First-principles data

According to r²SCAN+rVV10, the (101̄) facet of ordered Mg₀.₈Hg₀.₂S (space group C2/m) has a surface energy σ of 0.56 J m-2. According to HSE06, CuZn₂AlTe₄ (space group I4̄2m) has a calculated smallest valence-to-conduction band separation at the same k-point of 2.19 eV. According to HSE06, with r²SCAN's spin-orbit correction, In₇Te₁₀ (space group R32) has a calculated absorber energy bandgap (E_g) in the photodiode of 1.61 eV. At the r2SCAN level, the (001) facet of AgCuAl₂Se₄ (space group I4̄2m) (remark: may be polar) shows a surface energy σ of 1.07 J m-2. According to an independent-particle absorption spectrum (r²SCAN, shifted to G0W0's gap), GeNb₂O₆ (space group C2/c) (remark: by direct transitions alone, 0.06 eV above the indirect gap) has an absorption onset (α = 1 μm⁻¹) of 3.31 eV. At the r²SCAN+rVV10 level, SbTeSe₃ (space group P2₁/m) shows an enthalpy of formation of -0.09 eV per atom. At the r2SCAN level, ScCrVSe4 (space group Cm) shows a bulk modulus B of 63 GPa. At the r2SCAN level, the (110) facet of Nb₆FeAl (space group Pm3̄) shows a surface energy σ of 2.56 J m-2.